Calculated properties

We ran N12 on tetragonal VGeP (P4/nmm, #129) (with the lattice vectors of TaGeP) and found that its near-Fermi-level density of states (DOS, window half-width ≈ 0.2 eV) is 0.356 states/eV per atom.